| Crystal | Space group | Case | observed | Theory | Remark | Electron effective mass [m_e] |
|---|---|---|---|---|---|---|
| TiSSe4O12 | P-1 | - | - | LAK | doubtful | 1.23 |
| tetragonal Zn2SeS | P-4m2, #115 | - | - | PBEsol | - | 0.13 |
| trigonal AgAlS2 | P3m1, #156 | +1.5% shear deformation between [1-100] and [0001] | - | LDA | doubtful | 0.36 |
| tetragonal YScIn2N4 | I-4m2, #119 | - | - | PBEsol | - | 0.19 |
| monoclinic GeSi5 | P2/c, #13 | - | - | PBEsol | doubtful | 0.28 |
| tetragonal LiZn2AlO4 | I-42m, #121 | - | - | OFR2 | - | 0.32 |
| monoclinic Cs3PSeS2 | Cc, #9 | - | - | PBEsol+D3 | - | 0.68 |
| monoclinic C10H22Cl4Se2Sn | C2/c, #15 | under 1 GPa | - | rVV10 | doubtful | 3.70 |
| Sb2OS2 | C2/m | - | - | r2SCAN+D4 | - | 0.41 |
| rhombohedral B5AlN4P2 | R3, #146 | - | - | r2SCAN | - | 0.67 |
| orthorhombic CBr2S4 | Pna21, #33 | - | - | HSE06 | - | 0.54 |
| orthorhombic CaInCuS3 | Cmcm, #63 | - | - | r2SCAN | - | 0.61 |
| monoclinic Si2HCl5 | P21/c, #14 | uniaxially strained by +3.6% along [001], zero transverse strain | - | LDA | - | 2.40 |
| triclinic CH3N3O2Se | P-1, #2 | - | - | r2SCAN+D3(BJ) | doubtful | 3.48 |
| hexagonal KSrSb | P63/mmc, #194 | - | - | HSE12 | doubtful | 0.18 |
| triclinic YBrClI | P-1, #2 | - | - | r2SCAN | doubtful | 1.48 |
| tetragonal Ba2ScAgO4 | P4/mmm, #123 | - | - | PBEsol | - | 1.63 |
| zinc-blende GaN | - | -1.6% axial strain in the [110] direction | unstrained GaN (zincblende, F-43m): electron mass = 0.15 m_e | mTASK | - | 0.17 |
| HgGa2S2Se2 | P1 | - | - | PBEsol+D3 | - | 0.14 |
| monoclinic C4H7BrINTe2 | Cc, #9 | - | - | r2SCAN | doubtful | 2.61 |
| C4H10Se | P1 | on the lattice of C4H10S | - | r2SCAN+D3(BJ) | doubtful: a control may not isolate what it is meant to, or may not be quite as described | 0.96 |
| orthorhombic CBrN | Pmmn, #59 | under 1.5 GPa | - | TASK | doubtful | 1.07 |
| trigonal AlGaWO6 | P-31c, #163 | - | - | HSE06 | doubtful | 1.77 |
| rhombohedral ZnIn4P4Se | R3m, #160 | constrained to the ZnIn4P4S lattice | - | PBEsol | - | 0.06 |